Calculated properties

Crystal; Space group; Case; Method; Remark; Result
indium monophosphide; -; beryllium-phosphorus pair (Be_In–P_In), charge 0, Cs symmetry, local vibrational mode: the 12th highest of 13 found about its light atoms, in a phonon gap; DFT-r2SCAN; further local modes may be missing; mode localisation by kinetic energy fraction on the more weakly participating of 2 P neighbours 2.28 Å from the defect's P 0.04
β-gallium sesquioxide; -; silicon-titanium pair (Si_Ga–Ti_Ga), charge +1, at a 4-fold site of Ga and a 6-fold site of Ga, Cs symmetry, local vibrational mode: the 3rd highest of 4; DFT-r2SCAN; -; "proportion of the vibrational mode's kinetic energy localised on the silicon of the defect 0.32; kinetic energy distribution (KED) fraction for the more strongly contributing of 2 O atoms located 1.65 Å from the defect Si 0.23; fraction of the mode's kinetic energy on an O atom 1.65 Å from the defect's Si (smaller fraction of 2 such atoms) 0.22; squared amplitude of the normalised mass-weighted eigenvector on one O atom at a distance of 1.66 Å from the defect Si 0.11"
gallium monoarsenide; -; oxygen-silicon pair (O_As–Si_As), charge 0, Cs symmetry, local vibrational mode: the 6th highest of 6; DFT-r2SCAN; may lie within the host's longitudinal optical band; "proportion of the vibrational mode's kinetic energy localised on the oxygen of the defect 0.38; fraction of the mode's kinetic energy on a Ga atom 2.03 Å from the defect's O atom (larger fraction of 2 such atoms) 0.07; lower of the kinetic energy distribution (KED) fractions for the 2 gallium atoms 2.03 Å from the defect's oxygen 0.07; kinetic energy distribution (KED) fraction for one gallium atom 2.02 Å from the defect's oxygen 0.06; angle of the mode eigenvector to a ⟨111⟩ axis at the defect's oxygen atom 2 degrees"
zinc monoxide; -; silver-aluminum pair (Ag_Zn–Al_Zn), charge 0, C1 symmetry, local vibrational mode: the 4th highest of 8, mostly of atoms other than the defect's Al; DFT-r2SCAN; -; "squared amplitude of the normalised mass-weighted eigenvector on one O atom at a distance of 1.80 Å from the defect Al 0.38; kinetic energy distribution (KED) fraction for the more strongly contributing of 2 O atoms located 1.79 Å from the defect Al 0.23; fraction of the mode's kinetic energy on an O atom 1.79 Å from the defect's Al (smaller fraction of 2 such atoms) 0.23; squared amplitude of the normalised mass-weighted eigenvector on one O atom at a distance of 1.75 Å from the defect Al 0.07; proportion of the vibrational mode's kinetic energy localised on the aluminum of the defect 0.05"
α-quartz GeO2; P3121; Al on Ge's site next to Si on Ge's site, charge -1, C1 symmetry, local vibrational mode: the 7th highest of 11, in a phonon gap; DFT-r2SCAN; may lie within the host's longitudinal optical band; "proportion of the vibrational mode's kinetic energy localised on the aluminum of the defect 0.28; kinetic energy distribution (KED) fraction for the more strongly contributing of 2 O atoms located 1.75 Å from the defect Al 0.12; fraction of the mode's kinetic energy on an O atom 1.75 Å from the defect's Al (smaller fraction of 2 such atoms) 0.12; modal KE fraction (nearby Ge, higher value of 2) 0.07; proportion of the vibrational mode's kinetic energy localised on the silicon of the defect 0.06; kinetic energy distribution (KED) fraction for the more strongly contributing of 2 O atoms located 1.64 Å from the defect Si 0.05"
4H-carborundum; -; carbon-carbon pair (C_i–C_i), 4H polytype, charge +1, Cs symmetry, local vibrational mode: the 4th highest of 4, mostly of atoms other than the defect's C and C, in a phonon gap; DFT-r2SCAN; -; "fractional contribution to the mode kinetic energy from one C neighbor 1.43 Å from the defect's C 0.40; kinetic energy distribution (KED) fraction for one silicon atom 1.80 Å from the defect's carbon 0.09; fractional contribution to the mode kinetic energy from one C neighbor 1.39 Å from the defect's C 0.09; kinetic energy distribution (KED) fraction for one silicon atom 1.76 Å from the defect's carbon 0.07; kinetic energy distribution (KED) fraction for one of the two C atoms in the defect 0.05; mode kinetic energy fraction on the second of the defect's two C atoms 0.04"
rutile TiO2; P42/mnm; Al on Ti's site next to interstitial H, charge 0, C1 symmetry, local vibrational mode: the highest of 2, mainly a stretch of O-H; DFT-r2SCAN; the perfect host has unstable modes in r2SCAN; "proportion of the vibrational mode's kinetic energy localised on the hydrogen of the defect 0.94; squared amplitude of the normalised mass-weighted eigenvector on one O atom at a distance of 0.98 Å from the defect H 0.06; angle between the c axis and the displacement of the defect H atom 89 degrees"
baddeleyite (zirconium(IV) oxide); -; silicon-vacancy pair (Si_Zr–V_O), charge +2, at a 4-fold site of O and a 3-fold site of O, C1 symmetry, local vibrational mode: the highest of 2, mainly a stretch of O-Si; DFT-r2SCAN; may lie within the host's longitudinal optical band; "squared amplitude of the normalised mass-weighted eigenvector on one O atom at a distance of 1.66 Å from the defect Si 0.50; proportion of the vibrational mode's kinetic energy localised on the silicon of the defect 0.20; squared amplitude of the normalised mass-weighted eigenvector on one O atom at a distance of 1.67 Å from the defect Si 0.16"
wurtzite GaN; P63mc; P on N's site next to a vacancy of N, charge -1, Cs symmetry, local vibrational mode: the 3rd highest of 3, in a phonon gap; DFT-r2SCAN; -; "proportion of the vibrational mode's kinetic energy localised on the phosphorus of the defect 0.74; fraction of the mode's kinetic energy on a Ga atom 2.24 Å from the defect's P atom (larger fraction of 2 such atoms) 0.11; kinetic energy distribution (KED) fraction for one gallium atom 2.29 Å from the defect's phosphorus 0.08; lower of the kinetic energy distribution (KED) fractions for the 2 gallium atoms 2.24 Å from the defect's phosphorus 0.03; angle between the c axis and the displacement of the defect P atom 34 degrees"
wurtzite AlN; P63mc; S on N's site next to interstitial N, charge 0, Cs symmetry, local vibrational mode: the 2nd highest of 2; DFT-r2SCAN; may lie within the host's longitudinal optical band; "proportion of the vibrational mode's kinetic energy localised on the nitrogen of the defect 0.65; kinetic energy distribution (KED) fraction for the more strongly contributing of 2 Al atoms located 1.80 Å from the defect N 0.10; fraction of the mode's kinetic energy on an Al atom 1.80 Å from the defect's N (smaller fraction of 2 such atoms) 0.10; angle between the c axis and the displacement of the defect N atom 82 degrees"
zinc-blende AlAs; F-43m; vacancy of As next to interstitial H, charge -1, Cs symmetry, local vibrational mode: the 5th highest of 5, mostly of atoms other than the defect's H, in a phonon gap; DFT-r2SCAN; -; "squared amplitude of the normalised mass-weighted eigenvector on one Al atom at a distance of 1.87 Å from the defect H 0.45; kinetic energy fraction of the mode localized on an As atom near the defect 0.17; squared amplitude of the normalised mass-weighted eigenvector on one Al atom at a distance of 1.64 Å from the defect H 0.03"
zinc-blende ZnSe; F-43m; Al on Zn's site next to interstitial H, charge 0, C3v symmetry, local vibrational mode: the 3rd highest of 3, 2-fold degenerate; DFT-r2SCAN; -; "proportion of the vibrational mode's kinetic energy localised on the aluminum of the defect 0.81; fraction of the mode's kinetic energy on a Se atom 2.44 Å from the defect's Al atom (largest fraction among 3 such atoms) 0.05; 2nd largest fractional contribution to the mode kinetic energy among the 3 Se neighbours 2.44 Å away from the Al of the defect 0.05; squared amplitude of the normalised mass-weighted eigenvector on a Se atom 2.44 Å from the defect Al, 3rd largest of 3 such values 0.05"
carbon; Fd-3m; beryllium-hydrogen pair (Be_C–H_i), charge 0, Cs symmetry, local vibrational mode: the 3rd highest of 3; DFT-r2SCAN; may depend on the cell's size and k-points; "proportion of the vibrational mode's kinetic energy localised on the beryllium of the defect 0.31; kinetic energy distribution (KED) fraction for one carbon atom 1.57 Å from the defect's beryllium 0.25; proportion of the vibrational mode's kinetic energy localised on the hydrogen of the defect 0.05; kinetic energy distribution (KED) fraction for one carbon atom 1.59 Å from the defect's beryllium 0.05; angle of the mode eigenvector to a ⟨110⟩ axis at the defect's beryllium atom 13 degrees"
cubic yttrium sesquioxide; -; aluminum-nitrogen pair (Al_Y–N_O), charge +2, C1 symmetry, local vibrational mode: the 5th highest of 5; DFT-r2SCAN; may lie within the host's longitudinal optical band; "kinetic energy distribution (KED) fraction for the more strongly contributing of 2 O atoms located 1.81 Å from the defect Al 0.44; squared amplitude of the normalised mass-weighted eigenvector on one O atom at a distance of 1.78 Å from the defect Al 0.17; proportion of the vibrational mode's kinetic energy localised on the aluminum of the defect 0.08; proportion of the vibrational mode's kinetic energy localised on the nitrogen of the defect 0.08; fraction of the mode's kinetic energy on an O atom 1.81 Å from the defect's Al (smaller fraction of 2 such atoms) 0.04"
zinc-blende Si0.5Ge0.5; -; phosphorus-fluorine pair (P_Si–F_i), an ordered alloy, charge 0, Cs symmetry, local vibrational mode: the highest of 7, mostly of atoms other than the defect's F and P; DFT-r2SCAN; -; "kinetic energy distribution (KED) fraction for one silicon atom 1.83 Å from the defect's fluorine 0.58; modal KE fraction (nearby Ge, higher value of 2) 0.06; mode kinetic energy fraction on the smaller contributor of 2 nearby Ge atoms 0.06"
2H-tungsten(IV) sulfide; P63/mmc; nitrogen-vacancy pair (N_S–V_S), 2H polytype, at the measured lattice, charge +1, C3v symmetry, local vibrational mode: the highest of 2, 2-fold degenerate; DFT-r2SCAN; -; proportion of the vibrational mode's kinetic energy localised on the nitrogen of the defect 0.96
germanium; -; gallium-hydrogen pair (Ga_Ge–H_i), at the measured lattice, charge 0, Cs but nearly C3v symmetry, local vibrational mode: the 2nd highest of 3; DFT-r2SCAN; less sure, as it changed much with one k-point; "proportion of the vibrational mode's kinetic energy localised on the hydrogen of the defect 0.39; kinetic energy distribution (KED) fraction for one gallium atom 1.70 Å from the defect's hydrogen 0.16; modal KE fraction (nearby Ge, higher value of 2) 0.09; mode kinetic energy fraction on the smaller contributor of 2 nearby Ge atoms 0.08; kinetic energy distribution (KED) fraction for one germanium atom 1.57 Å from the defect's hydrogen 0.04; angle of the mode eigenvector to a ⟨110⟩ axis at the defect's hydrogen atom 13 degrees"